{"formula": "loss of one N atom from adsorbed NHN to the W(110) surface, leaving NH* and N*", "xc": "rev-vdW-DF2", "remark": "not checked against measurements", "reaction energy at infinite separation of the adsorbed species [eV]": -2.31}
{"formula": "silicon-I", "case": "Ir_i center, total magnetization (μB): 0 for q = +1, 1 for q = 0", "xc": "HSE06 hybrid DFT", "remark": "the spin is unsure; such values missed their lab check", "emission FWHM at 0 K for electron capture in charge state +1 [eV]": 0.09, "FWHM at 0 K of the luminescence from hole capture by a centre of charge 0 [eV]": 0.09}
{"formula": "a free-standing (111) film of 5 cation layers cut from cubic (Fm-3m) HfO2", "case": "at +3% biaxial strain, bare, held to its symmetry", "xc": "LDA on r²SCAN+rVV10 geometries", "remark": "not checked against measurements; keeps its phase only while its symmetry is held", "E_surf (mean of both faces, relative to the equally strained crystal) [J/m^2]": 1.5, "relative energy (unstrained monoclinic P21/c bulk taken as zero) [meV per cation]": 701.1, "vacuum-level difference ΔE_vac between the two sides (absolute value) [eV]": 0.00}
{"formula": "paired La_Hf and V_O at the 180° DW on (010) in o-HfO2 (Pca2_1)", "case": "with tetragonal displacements inverted across the wall and no slip of the polar layers, giving local Pbca order, defect associate of charge +1 occupying (0, 0, 0) and (0.25, -0.25, -0.25) in reduced coordinates of the nonpolar parent, 3-fold oxygen site, 53 Å² of wall per associate, wall motion taking oxygen across the cation plane", "xc": "PBEsol on r²SCAN+rVV10 geometries", "remark": "not checked against measurements; the defect partly reverses its neighbours; the defect changes its form as the wall passes; a layer can be half reversed, so the wall's places are only nominal; the defect's form is only metastable; a lower path may be missing; a lower form on the path isn't counted; a well on the path isn't counted; uncorrected for its images' field, which can attract the wall", "activation energy for the domain wall to step through the defect (easier direction) [eV]": 0.989, "activation energy of the single wall step that crosses the defect, taken in the harder direction [eV]": 1.221}
{"formula": "attack of aqueous F⁻ that breaks the Si–Si bond of the SiGe cluster model Si(GeH3)(SiH3)(OH)-SiH3", "case": "3 additional explicit water molecules, 1 M etchant, associative mechanism", "xc": "PBE0-D3(BJ)/SMD//B3LYP-D4", "remark": "this method missed its lab check; the change with temperature is unreliable", "lg(k/s⁻¹) per bond from Eyring theory at 80 °C and c(etchant) = 1 mol/L": 0.3}
{"formula": "reaction Co(tmeda)Cl2* + Al* → Co(tmeda)Cl* + AlCl* on Al/Co-terminated CoAl(110)", "case": "tmeda: tetramethylethylenediamine", "xc": "r²SCAN+rVV10//rev-vdW-DF2", "remark": "this method puts whole depositions too far uphill; the energy of spin polarization is rev-vdW-DF2's; the slab's lower magnetic state isn't used", "reaction energy at infinite separation of the adsorbed species [eV]": -1.64}
{"formula": "interstitial O in amorphous In-Ga-Zn oxide (In:Ga:Zn = 2:1:3)", "case": "at a site where it rests at charge 0 as a peroxide ion, with O bonded to Zn at 1.95 Å, Zn at 2.13 Å, In at 2.24 Å, and O bonded to Zn at 2.02 Å, Ga at 2.16 Å, Zn at 2.47 Å", "xc": "HSE06 hybrid DFT", "remark": "a learned potential made the glass; not checked against measurements, and a related check on crystals missed; one site in one model; includes a lasting rearrangement of the glass", "transition level ε(0/2−) measured from the VBM [eV]": 1.65}
{"formula": "an isolated pair of neutral Cl and Zr atoms", "case": "lowest electronic state found, head-on collision, by centre-of-mass energy", "xc": "scalar-relativistic MP2", "remark": "not checked against measurements; less sure, as one determinant describes the pair poorly", "minimum interatomic separation R_min in a collision at 1 eV [Å]": 1.726, "minimum interatomic separation R_min in a collision at 3 eV [Å]": 1.666}
{"formula": "amorphous multicomponent oxide with In, Ga and Zn cations in a mole ratio of 2:1:2", "case": "Zn atom (bonded to 4 O; 3.61 Å from the defect) at an O vacancy holding one H (charge -1; as H on metal; the missing O was bonded to 3 In; nearest metals In at 2.1 Å, In at 2.1 Å, In at 2.2 Å, Ga at 3.3 Å and In at 3.3 Å)", "xc": "LAK on r²SCAN geometries", "remark": "such values missed their lab check; a learned potential made the glass; metals trap two of the electrons, and in HSE06 such forms are almost never as stable as charge +1; the sign means little, as η is near 1", "⁶⁷Zn C_Q [MHz]": 25.5}
{"formula": "cleavage of the Si–N bond of the silicon nitride cluster model Si(OH)3-NH2 by H3PO4 in aqueous solution", "case": "3 additional explicit water molecules, 1 M etchant, associative mechanism", "xc": "ωB97M-V/C-PCM//B3LYP-D4", "remark": "this method missed its lab check; the change with temperature is unreliable; ωB97M-V's Si-N barriers are far below those from measured etch rates", "lg(k/s⁻¹) per bond from Eyring theory at 80 °C and c(etchant) = 1 mol/L": 9.8, "lg(k/s⁻¹) per bond from Eyring theory at 160 °C and c(etchant) = 1 mol/L": 9.5}
{"formula": "amorphous multicomponent oxide with In, Ga and Zn cations in a mole ratio of 2:3:1", "case": "O atom (bonded to 2 In and 1 Ga; 3.89 Å from the defect) at interstitial H (charge -1; as H on metal; nearest metals Ga at 1.5 Å, Ga at 1.9 Å, Ga at 3.1 Å, Ga at 3.6 Å and In at 3.8 Å)", "xc": "r2SCAN meta-GGA", "remark": "not checked against measurements; a learned potential made the glass; usually not the lowest form at this charge; includes a lasting rearrangement of the glass; without the cell's charged background, about 0.2 eV higher per unit of positive charge; with the core hole its sign may differ", "initial-state O 1s core-level shift (CLS) from the mean O binding energy in the defect-free film [eV]": -0.28, "O 1s BE shift (initial state only, same atom, defective minus pristine) [eV]": -0.05}
{"formula": "amorphous Ga2O3 (a-Ga2O3)", "case": "O atom (bonded to 3 Ga; 2.66 Å from the defect) at interstitial H (charge -1; as a hydroxyl; nearest metals Ga at 2.4 Å, Ga at 2.4 Å, Ga at 2.5 Å, Ga at 2.8 Å and Ga at 3.2 Å)", "xc": "r2SCAN meta-GGA", "remark": "not checked against measurements; a learned potential made the glass; metals trap two of the electrons, and in HSE06 such forms are almost never as stable as charge +1; includes a lasting rearrangement of the glass; without the cell's charged background, about 0.2 eV higher per unit of positive charge; with the core hole its sign may differ", "initial-state O 1s core-level shift (CLS) from the mean O binding energy in the defect-free film [eV]": 0.35, "O 1s BE shift (initial state only, same atom, defective minus pristine) [eV]": 0.10}